| compound | symmetry | system | method | remark | result |
|---|---|---|---|---|---|
| CH3CH2I* on F-precovered Mo(110), 10.7 F nm⁻² | - | surface cell area 1.12 nm² | rev-vdW-DF2 | this method missed its lab check on clean surfaces; the layer has a lower arrangement that the search missed | adsorption energy (negative if bound) -1.00 eV; change in adsorption energy from the clean surface (positive if weaker) 0.40 eV |
| second intermediate in In–N bond cleavage of InCl2(H2O)-NHIn(OH)2(H2O) (InN cluster model) by H3PO4 in water | - | 3 further explicit waters, etchant at 1 mol/L, a path on which the metal first binds the new group; at this point: with the bond whole and a new group other than water on the metal | B3LYP-D4/C-PCM | - | In-N distance (bond to the leaving group) 2.228 Å |
| wurtzite GaN | P63mc | Li on Ga's site next to interstitial H, in its lowest form at each charge | DD-r²SCAN | not checked against measurements | lowest principal value of the elastic dipole (positive if it expands the crystal) (charge +1, Fermi level at the valence band top) 6.9 eV; middle principal value of the elastic dipole (positive if it expands the crystal) (charge +1, Fermi level at the valence band top) 8.6 eV; highest principal value of the elastic dipole (positive if it expands the crystal) (charge +1, Fermi level at the valence band top) 9.1 eV |
| 4H-silicon carbide | - | phosphorus at the carbon position neighboring vanadium at the silicon position, 4H polytype, charge 0, spin 1, on the quasi-cubic site of C and the quasi-cubic site of Si, about C3v symmetry, nucleus: V with 4 C at 1.99 to 2.47 Å and 1 P at 2.28 Å, part of the defect and with the most spin | r²SCAN on HSE06 geometries | not checked against measurements | quadrupole coupling eQVzz/h of ⁵¹V 0.56 MHz |
| Ga3AlP4 | P-43m | lithium at the aluminum position, ordered alloy, chemical potentials referenced to the elemental phases | r²SCAN with HSE06 band edges | not checked against measurements | formation energy with Fermi level in mid gap 1.67 eV; most stable charge with Fermi level in mid gap -2 e |
| zinc-blende gallium arsenide | - | beryllium at the gallium position neighboring an arsenic-site vacancy, total spin moment of 0 μB in the 0 charge state and 1 μB in the -1 charge state, with a metastable structure in the 0 charge state | HISS | one charge is never the lowest (negative U); such values missed their lab check | relaxation energy (charge 0, from the geometry of charge -1) 0.43 eV; Huang Rhys factor (charge 0, from the geometry of charge -1) 33; effective phonon energy (charge 0, along the 0/-1 configuration coordinate) 13 meV; relaxation energy (charge -1, from the geometry of charge 0) 0.49 eV; Huang Rhys factor (charge -1, from the geometry of charge 0) 35; effective phonon energy (charge -1, along the 0/-1 configuration coordinate) 14 meV |
| As vacancy close to the interface between Al2O3 and the As-terminated In0.5Ga0.5As(001) surface | - | 1.1 Å into the In0.5Ga0.5As from interface 1, the upper As-terminated (001) face of In0.5Ga0.5As against Al2O3, at a site bonded to 1 Al + 1 Ga + 1 In, Fermi level at the VBM of In0.5Ga0.5As, against grey As | hybrid DFT (HSE06) | one site in one model; not checked against measurements | formation energy (charge -1) 2.63 eV |
| polar orthorhombic (Pca21) HfO2 with uncompensated vacancies on 3.12% of the O sites | - | (001) film at -2% biaxial strain, Hf32O62 cell, uniform polarization reversal through the tetragonal structure | DFT-PBEsol | the same calculation in r2SCAN+rVV10 missed its lab check; real films switch at far lower fields | intrinsic coercive field from the path's steepest slope (forward) 18.6 MV/cm; intrinsic coercive field from the path's steepest slope (backward) 18.1 MV/cm |
| SiI2* dissociation to SiI* + I* over Si-precovered, Si-terminated TaSi2(10-12) (15.7 adatoms/nm²) | - | surface cell area 1.53 nm² | harmonic transition-state theory on r²SCAN+rVV10//rev-vdW-DF2 | the same calculation in rev-vdW-DF2 missed its lab check on clean surfaces' barriers; the barrier may be too high, as the path starts above the reactants' lowest state; counts from the reactant's rearranged layer; the top may be too high, as its layer is in a higher form than the reactant's; the layer is metastable | log10 of the reaction probability per collision from the gas (300 °C) 0.0 |
| reaction Rh(hfac)(CO)2* → Rh(CF3C(O)CC(CF3)O)(CO)2* + H* on Rh(211) precovered with 5.6 CO per nm² | - | 1.78 nm² cell, hfac: hexafluoroacetylacetonate | harmonic transition-state theory on rev-vdW-DF2 | this method missed its lab check on clean surfaces' barriers; may be too fast, as any rise to the separated fragments isn't counted | log10 of the forward rate constant in s⁻¹ (200 °C) 4.7; log10 of the forward rate constant in s⁻¹ (300 °C) 6.3; log10 of the forward rate constant in s⁻¹ (400 °C) 7.4; log10 of the reaction probability per collision from the gas (300 °C, if the layer doesn't block it) 0.0 |
| the transition state of the gas-phase protolysis SiHClI2 + HI → SiHI3 + HCl | - | singlet path | ωB97X-D3(BJ) | - | magnitude of the imaginary frequency 308 cm-1; total Hirshfeld charge on the first reactant's atoms 0.07 e |
| monoclinic hafnia | - | hydrogen interstitial neighboring an oxygen interstitial, total spin moment of 0 μB in the +1 charge state and 1 μB in the 0 charge state, with a metastable structure in the 0 charge state | hybrid DFT (HSE06) | a lower electronic state was found; one charge is never the lowest (negative U); from an extrapolated curve; such values missed their lab check | relaxation energy (charge 0, from the geometry of charge +1) 3.91 eV; Huang Rhys factor (charge 0, from the geometry of charge +1) 120 |